Calculations on CaB2HfO6 in R-3c with PBEsol yield a θD from elastic constants of 458.6 K.
Calculations on orthorhombic Al6InP7 in #44 with MACE-MPA-0 (machine-learned potential) yield a θD from elastic constants of 472.4 K.
With PBEsol, we obtain for tetragonal GaInLi2Ag4 in #123 a θD from elastic constants of 247.8 K.
Calculations on monoclinic NbTaTi2C4 in #10 with PBEsol yield a θD from elastic constants of 766.4 K.
With PBEsol, we obtain for tetragonal HfSr2S4 in #139 a θD from elastic constants of 300.9 K.
Calculations on MnRu3Sn8 in P422 with MACE-MPA-0 (machine-learned potential) yield a θD from elastic constants of 282.9 K.
With PBEsol, we obtain for AgHgPS4 in Pc a θD from elastic constants of 219.5 K.
With HSE06, we obtain for RbBiCl3F in Cm a θD from elastic constants of 157.6 K.
Calculations on orthorhombic Ga2InP3 in #44 with PET-OMAD-S (machine-learned potential) yield a θD from elastic constants of 345.1 K.
With PBEsol, we obtain for Ga3BAs2Sb2 in Pmm2 a θD from elastic constants of 307.1 K.
Calculations on hexagonal W3Ti3Ge2Si in #189 with HISS yield a θD from elastic constants of 414.0 K.
With HSE06, we obtain for monoclinic calcium disulfide in #15 a θD from elastic constants of 365.3 K.
With PBEsol, we obtain for tetragonal AgNiLa2 in #123 a θD from elastic constants of 147.8 K.
With HSEsol, we obtain for tetragonal Sr3AsIBr2 in #123 a θD from elastic constants of 218.8 K.
With PBEsol, we obtain for K2AlO2F in P-3m1 a θD from elastic constants of 549.9 K.
Calculations on trigonal ZnHgBe2Te4 in #156 with HISS+SOC yield a θD from elastic constants of 237.9 K.